Simulation summary

- wurtzite ZnO(0001) capacitor with shorted IrAl(110) electrodes, 8 cation planes thick, CsCl-type IrAl strained to fit the film, abrupt single-domain model, at the interface that the polarization points toward: r2SCAN+rVV10 (remark: not checked against measurements; the electrode is strained by up to 6.5%; an electrode reconstructed) number of contacts per unit area between film Zn and electrode Al atoms 13.3 per nm², minimum d(Zn–Al) across the interface (film Zn, electrode Al) 2.56 Å, avg. contact length, film Zn to electrode Al 2.71 Å